Calculated properties

| Formula | Space group | System | Theory | Remark | Result |
|---|---|---|---|---|---|
| gaseous InCl2Br | - | - | PBE0-D3(BJ) | - | dipole moment of the molecule, μ 0.53 D; orbital energy of the HOMO -8.96 eV; calculated ε_LUMO − ε_HOMO 6.02 eV; zero-point energy (ZPE) 7.6 kJ/mol; standard molar entropy at 298 K 355 J/(mol K); ω of the strongest IR band (harmonic) 392 cm⁻¹ |
| Ru | P63/mmc | randomly placed interstitial C atoms, 12.0 per 100 lattice sites | DFT (PBEsol) | - | DOS at EF 0.88 states/(eV atom) |
| gaseous Hf(NEt2) | - | name: (diethylamido)hafnium | binary-encounter-Bethe (BEB) theory on Hartree-Fock orbitals with an ωB97M-V threshold | not checked against measurements; Hartree-Fock's electronic state may differ from DFT's | Maxwellian electron-impact ionization rate coefficient at Te = 2 eV 3.2e-15 m³/s; Maxwellian electron-impact ionization rate coefficient at Te = 3 eV 1.3e-14 m³/s; Maxwellian electron-impact ionization rate coefficient at Te = 5 eV 4.9e-14 m³/s; Maxwellian electron-impact ionization rate coefficient at Te = 10 eV 1.8e-13 m³/s |
| the gas-phase reaction [AlH2Br]2 → 2 AlH2Br | - | - | ωB97M(2)//PBE0-D3(BJ) | not checked against measurements | ΔH_diss at 298 K 120.2 kJ/mol |